rambergite (MnS) by r2SCAN shifted to the HSE06 gap → index of refraction at 589 nm for light polarized perpendicular to the c-axis 2.36, c-axis refractive index at 589 nm 2.37 [expt.: refractive index = 2.45 (wurtzite, at 589 nm, mean over directions), refractive index = 2.45 (wurtzite, at 589 nm, average over directions)]
RbLaF4 [#123] by r2SCAN shifted to the HSE06 gap → index of refraction at 589 nm for light polarized perpendicular to the c-axis 1.49, c-axis refractive index at 589 nm 1.48
CaPb(CO3)2 [R-3] by r2SCAN shifted to the HSE06 gap with spin–orbit coupling → index of refraction at 589 nm for light polarized perpendicular to the c-axis 1.90, c-axis refractive index at 589 nm 1.70
C14H20MnN2O10 [P-1] by r2SCAN+rVV10 shifted to the HSE06 gap → principal refractive index at 589 nm (10° from b) 1.52, refractive index at 589 nm in a direction 24° from the a axis 1.68, refractive index n for 589 nm light polarised at 35° to the c axis 1.89
Föppl-structure Li2O2 by r2SCAN shifted to the HSE06 gap → index of refraction at 589 nm for light polarized perpendicular to the c-axis 1.54, c-axis refractive index at 589 nm 1.94
C20H22CuO4 [#2] by r2SCAN+rVV10 shifted to the HSE06 gap → refractive index n for 589 nm light polarised at 42° to the c axis 1.54, principal refractive index at 589 nm (41° from b) 1.91, refractive index at 589 nm in a direction 41° from the a axis 2.23
TlThTe2Br [#11] by r2SCAN+rVV10 shifted to the HSE06 gap → n(589 nm, E ⊥ ab) 2.77, real part of the refractive index for E ∥ a at 589 nm 3.16, refractive index along the b axis at 589 nm 3.31
CuScOTe [#129] by r2SCAN shifted to the HSE06 gap → index of refraction at 589 nm for light polarized perpendicular to the c-axis 3.69, c-axis refractive index at 589 nm 3.54